Calculated properties

Q: What does PBEsol on r²SCAN+rVV10 geometries give for a free-standing (101) film of 6 cation layers cut from tetragonal (P42/nmc) HfO2 (indexed on a 3.6 × 3.6 × 5.2 Å cell, bare, doped with 1 Ti for Hf per 45 Å² cell, dopants in the outermost cation layer) (remark: not checked against measurements; includes the doped film's leaving its phase)?
A: The solution energy (taking up rutile TiO2 and giving off monoclinic HfO2) is -0.675 eV per Ti and the change on doping in the vacuum-level step (face near the dopants minus far face) is 2.19 eV.

Task: estimate the PBEsol on r²SCAN+rVV10 geometries result for a freestanding (001)-oriented ZrO2 thin film 6 cation layers thick, cut from the ferroelectric orthorhombic Pca2_1 phase (c as the polar axis, 1×2 supercell of area 53 Å², positive and negative faces capped with 2 OH⁻ and 2 H⁺ respectively, 1 Zr replaced by Ti in the cation layer nearest the positive face) (remark: not checked against measurements).
Answer: solution energy (taking up rutile TiO2 and giving off monoclinic ZrO2) -0.653 eV per Ti

Task: estimate the one-shot HSE06 on r²SCAN+rVV10 orbitals and geometries result for a free-standing (-111) film of 6 cation layers cut from monoclinic (P21/c) Hf0.5Zr0.5O2 (Hf and Zr in alternate planes, bare, doped with 1 Ti for Hf per 44 Å² cell, dopants in the middle layers) (remark: not checked against measurements).
Answer: solution energy (taking up rutile TiO2 and giving off monoclinic HfO2) 0.405 eV per Ti